Simulation summary

Crystal  Case  Theory  Remark  Result
otherwise H-passivated 4H-SiC(000-1) surface with bilayer-high steps  reaction NH3(g) → NH2* + H* (dissociative adsorption) at two neighbouring atoms of a step's edge (bare Si and bare Si), 2.62 nm² cell  r2SCAN+rVV10  a structure isn't fully relaxed; its electronic state is in doubt  zero-point correction to the transition-state energy (relative to the separated reactants) 0.01 eV; zero-point correction to the adsorption energy before reaction 0.10 eV; zero-point correction to the reaction energy (from the separated reactants to the product) 0.04 eV
amorphous In-Ga-Zn oxide (In:Ga:Zn = 5:1:6)  In atom (neighbours O at 2.01, 2.09, 2.12 and 2.18 Å; nearest metal Zn at 2.92 Å; 2.03 Å from the defect) at an O vacancy (charge +1; the missing O was bonded to 2 In, 1 Ga and 1 Zn; nearest metals Ga at 1.8 Å, In at 2.0 Å, Zn at 2.4 Å, In at 2.7 Å and In at 3.6 Å)  LAK on r2SCAN geometries  not checked against measurements; a learned potential made the glass; the isotropic part lacks core polarization; this form is never the stable one in HSE06  isotropic ¹¹⁵In hyperfine coupling 625 MHz; principal ¹¹⁵In hyperfine value (smallest in size) 573 MHz; principal ¹¹⁵In hyperfine value (middle in size) 588 MHz; principal ¹¹⁵In hyperfine value (largest in size) 716 MHz
reaction [Zn(C2H3N3)(H2O)5]²⁺ + C2H3N3 ⇌ [Zn(C2H3N3)2(H2O)4]²⁺ + H2O in aqueous solution  ligand, in any protonation state: 1,2,4-triazole  ωB97M-V/C-PCM//B3LYP-D4 with no outer waters  the same calculation in ωB97M-V/SMD missed its lab check  log10 of the binding constant at 25 °C 1.0
gas-phase reaction CH3N(CH3)CHCH2 → CH3NCHCH2 + CH3  -  CCSD(T)//PBE0-D3(BJ)  -  reaction enthalpy at 298 K 285.1 kJ/mol
formation of TiF(OH)3 and Ti(OH)4 from HF and Ti(OH)3(OTi(OH)3) in an aqueous medium  undissociated molecules at 1 mol/L in pure water, no explicit solvent  ωB97M-V/C-PCM//B3LYP-D4  checked against only a few measurements  Gibbs energy of reaction at 25 °C -35.1 kJ/mol
α-cristobalite SiO2(101) with 4.9 single silanols per nm²  band of the O-H stretch of weakly hydrogen-bonded OH bonded to Si (2 modes per cell) at the reacting site after the step O-H* + Si(nPr)Cl3 → O-Si(nPr)Cl2* + HCl, 1.6 nm² cell  PBEsol  not checked against measurements; the product may have lower forms  infrared intensity (per cell, field normal to the surface) 220 km/mol
aqueous cleavage of the Si-F bond of Si(OSiH3)3-F (a cluster model of fluorinated SiO2) by NH3  3 further explicit waters, etchant at 1 mol/L, associative path  LC-ωPBE-D3(BJ)/SMD//B3LYP-D4  this method missed its lab check  Gibbs energy barrier at 25 °C (largest rise from the reactants or any minimum reached first) 89.2 kJ/mol; log10 of the Eyring rate per bond in s⁻¹ (25 °C, 1 mol/L of etchant) -2.8
P at the Rh/α-Al2O3 coincidence phase boundary, (111) plane of Rh against the Al-terminated (0001) plane of α-Al2O3  one solute atom per 0.75 nm², matched at 3:1 surface cells, rotated by 30°, Al2O3 strained by -2.2% and -2.2%  PBEsol  not checked against measurements; an idealized interface, with no sites tried inside the Al2O3; the cell's two interfaces act on each other across the thin layer  segregation energy from a substitutional site in bulk Rh (negative if bound) (most stable site) -0.88 eV
an isolated pair of neutral Mn atoms  lowest electronic state found, head-on collision, by centre-of-mass energy  scalar-relativistic CCSD(T)  not checked against measurements; less sure, as one determinant describes the pair poorly  distance of closest approach (at 3 eV) 1.935 Å
free-standing rutile (P42/mnm) SnO2(100) slab with 6 cation layers  2×1 cell, with 2 HCl taken up on each face per 30 Å² cell  r2SCAN+rVV10  not checked against measurements  mean bond length of Cl bound to 1 cation (at the surface) 2.39 Å; mean Bader charge of Cl bound to 1 cation (at the surface) -0.59 e; mean bond length of O bound to 3 cations (at the surface) 2.07 Å; mean Bader charge of O bound to 3 cations (at the surface) -1.29 e; mean bond length of OH bound to 2 cations (at the surface) 2.05 Å; mean Bader charge of OH bound to 2 cations (at the surface) -0.65 e
free-standing Hf0.5Zr0.5O2 slab (parent phase: polar orthorhombic Pca21, orientation: (011), cation layers: 8)  polar axis c, Hf and Zr in alternate planes, at -1.5% biaxial strain, with 1 × (OH⁻ added on the positive face and H⁺ added on the negative face) per 36 Å² cell  r2SCAN+rVV10  not checked against measurements; sensitive to the arrangement of H  vacuum level at the polarization's positive face minus that at its negative face 0.92 eV
interstitial molecular O2 in amorphous gallium zinc oxide (Ga:Zn = 1:1)  at a site beside a void where it rests at charge 0 as a triplet O2 molecule, with O bonded to no metal, and O bonded to Zn at 2.39 Å  DD-PBE0  a learned potential made the glass; not checked against measurements, and a related check on crystals missed; one site in one model  transition level below conduction band (0/-2) 1.61 eV; transition level below conduction band (0/-1) 1.47 eV; transition level below conduction band (-1/-2) 1.75 eV
clean NiSi(010) (Pnma setting, b the shortest axis)  Al atom (in C4H10Al; bonded to 2 C, and to 2 Ni of the surface) of reacted AlEt3 (split into C4H10Al (on Ni) and C2H5 (on Si)), coverage 0.89 per nm²  r2SCAN on r2SCAN+rVV10 geometries  the thin slab distorts; the surface is metastable, as it has a lower form; other products may be lower  Bader charge of Al (ground state) 2.00 e; Bader charge of Al (with the core hole, counting its charge) 1.18 e; adsorbate's gain of Bader electrons with the core hole (which overstates the charge transfer) 1.52
product complex (PC) for the abstraction TaBr5(g) + SiCl3(g) → TaBr4(g) + SiBrCl3(g)  doublet  PBE0-D3(BJ)//ωB97X-D3(BJ)  not checked against measurements; strong spin-orbit coupling is left out  enthalpy at 298 K relative to the separated reactants -88.8 kJ/mol
dissociation of adsorbed CH3C(O)NCH2 into adsorbed CH3C(O)NCH and H on Ni(111)  -  optB88-vdW//rev-vdW-DF2  not checked against measurements  reaction energy (each species adsorbed separately) 0.15 eV
TiO2(101) (anatase, clean surface)  F atom (in F5Mo; bonded to Mo; F-Mo 1.81 Å; one of 2 alike) of reacted MoF6 (split into F5Mo (on O and Ti) and F (on Ti)), coverage 0.86 per nm²  r2SCAN on r2SCAN+rVV10 geometries  other products may be lower  Bader charge of F (ground state) -0.52 e
dissociative electron capture by gaseous AlClI to give AlCl + I⁻  -  r2SCAN-D4//ωB97X-D3(BJ)  not checked against measurements  thermochemical threshold energy at 0 K -1.09 eV
dissociation of adsorbed CHCOH into adsorbed CCOH and H on Rh(211)  -  harmonic transition-state theory on r2SCAN+rVV10//rev-vdW-DF2  the same calculation in rev-vdW-DF2 missed its lab check on barriers; the slab's lower magnetic state isn't used  log10 of the forward rate constant in s⁻¹ (200 °C) 10.5; log10 of the forward rate constant in s⁻¹ (300 °C) 11.0; log10 of the forward rate constant in s⁻¹ (400 °C) 11.4; log10 of the backward rate constant in s⁻¹ (300 °C, per site at unit coverages) 7.6; log10 of the reaction probability per collision from the gas (300 °C) 0.0
the reaction RuO2* → RuO* + O* on Ru(0001) precovered with 3.9 C per nm²  1.02 nm² cell  harmonic transition-state theory on RPBE//rev-vdW-DF2  the layer rearranges into a higher form than its reference, and a lower one may exist; the search may have missed a lower arrangement of the layer  log10 of the backward rate constant in s⁻¹ (300 °C, per site at unit coverages) 9.0
the gas-phase ion-pair formation e⁻ + SiH2(PH3) → SiH(PH3)⁺ + H⁻ + e⁻  -  r2SCAN-D4//ωB97X-D3(BJ)  not checked against measurements  thermochemical threshold energy at 0 K 9.57 eV
wurtzite AlN doped with 12.5% B on the cation sites  stress-free, one quasi-random Al42B6N48 cell, lowest unconstrained path found for polarization reversal in 48 formula units  r2SCAN+rVV10  -  volume per cation site (at the transition state) 19.88 Å³; c/a ratio (at the transition state) 1.617; calculated band gap (at the transition state) 4.57 eV
single Ta atom on freestanding 1T-ZrS2 monolayer with two S vacancies at nearest sites on opposite faces  -  rev-vdW-DF2 on r2SCAN+rVV10 geometries  the same calculation in r2SCAN+rVV10 missed its lab check; includes a lasting relaxation of the sheet; the empty opening is metastable  energy relative to the free atom (at the transition state for passing through) -5.08 eV; energy relative to an adatom on the pristine sheet (at the transition state for passing through) 1.01 eV
gas-phase dissociation InCl2(NMe3) → InCl(NMe3) + Cl  -  PBE0-D3(BJ)//ωB97X-D3(BJ)  not checked against measurements  bond dissociation energy at 0 K 2.43 eV
polar orthorhombic (Pca21) HfO2  (001) film at +2% biaxial strain  PBEsol  not checked against measurements  lattice constant a 5.333 Å; lattice constant b 5.118 Å; lattice constant c 4.983 Å